{"formula": "AgCu4Sn", "sg": "F-43m", "case": "Pb substituting for Sn, 1 in 4", "xc": "r2SCAN meta-GGA", "density of states within about 0.4 eV of the Fermi level [states/eV per atom]": 0.357}
{"formula": "Al4InAg3La2", "sg": "P-4m2", "case": "substitutional Mg on the Ag site (MgAg) (5-fold site), substituted fraction x = 1/12", "xc": "HSE06 hybrid DFT", "density of states within about 0.4 eV of the Fermi level [states/eV per atom]": 0.371}
{"formula": "famatinite Cu3SbS4", "sg": "I-42m", "case": "Cd substituting for Sb, 1 in 4", "xc": "r2SCAN meta-GGA", "density of states within about 0.4 eV of the Fermi level [states/eV per atom]": 0.441}
{"formula": "PtCaGe", "sg": "P213", "xc": "MS-PBEl", "density of states within about 0.4 eV of the Fermi level [states/eV per atom]": 0.301}
{"formula": "Ni5PdFe2", "sg": "Pbam", "xc": "r2SCAN meta-GGA", "density of states within about 0.4 eV of the Fermi level [states/eV per atom]": 0.654, "spin polarisation near the Fermi level [%]": -58.63, "largest spin moment on one atom [μB]": 3.221}
{"formula": "TiHf2C2N", "sg": "P3m1", "xc": "HSE06 hybrid DFT", "density of states within about 0.4 eV of the Fermi level [states/eV per atom]": 0.155}
{"formula": "Mn2CuCrO4F4", "sg": "Immm", "xc": "r²SCAN+rVV10", "density of states within about 0.4 eV of the Fermi level [states/eV per atom]": 0.298, "spin polarisation near the Fermi level [%]": 94.37, "largest spin moment on one atom [μB]": 3.401, "energy of mixing from CuMnO2F2 and CrMnO2F2 in the Cmmm structure [meV/atom]": 11.26}
{"formula": "La3Al2Ge4", "sg": "C2/m", "xc": "vdW-DF-cx", "density of states within about 0.4 eV of the Fermi level [states/eV per atom]": 0.500}
{"formula": "Sn3Co2La9", "sg": "P-3m1", "xc": "vdW-DF3-opt1", "density of states within about 0.4 eV of the Fermi level [states/eV per atom]": 0.881}
{"formula": "Sn3TaS8", "sg": "P-3m1", "case": "neutral Sn monovacancy (VSn) (site 2 of 2), 36 atoms/cell", "xc": "rVV10", "density of states within about 0.4 eV of the Fermi level [states/eV per atom]": 0.536}
{"formula": "HfAs", "sg": "R3m", "case": "substitutional Ta on the Hf site (TaHf) (site 2 of 2), substituted fraction x = 1/14", "xc": "optB86b-vdW", "density of states within about 0.4 eV of the Fermi level [states/eV per atom]": 0.385}
{"formula": "Zr3S2Te2Se2", "sg": "P1", "xc": "rev-vdW-DF2", "density of states within about 0.4 eV of the Fermi level [states/eV per atom]": 0.182, "energy of mixing from Zr3S2Se4 and Zr3S2Te4 in the R3 structure [meV/atom]": 9.312}
{"formula": "PtFe4Mo", "sg": "F-43m", "case": "neutral Fe-on-Pt antisite (FePt), 24 atoms/cell", "xc": "r2SCAN meta-GGA", "remark": "doubtful", "density of states within about 0.4 eV of the Fermi level [states/eV per atom]": 0.751, "spin polarisation near the Fermi level [%]": -29.56, "net spin moment of the cell [μB]": 36.65, "largest spin moment on one atom [μB]": 3.103}
{"formula": "SnSi4Ge5", "sg": "R3m", "xc": "r²SCAN+SOC", "density of states within about 0.4 eV of the Fermi level [states/eV per atom]": 0.061}
{"formula": "Mo4Ge3Si5", "sg": "P4mm", "case": "substitutional Ta on the Mo site (TaMo) (site 4 of 4), substituted fraction x = 1/16", "xc": "r2SCAN meta-GGA", "density of states within about 0.4 eV of the Fermi level [states/eV per atom]": 0.174}
{"formula": "Ga2LuCeO6", "sg": "R32", "xc": "DFT (PBEsol)", "density of states within about 0.4 eV of the Fermi level [states/eV per atom]": 0.706, "spin polarisation near the Fermi level [%]": 89.85, "largest spin moment on one atom [μB]": 0.963}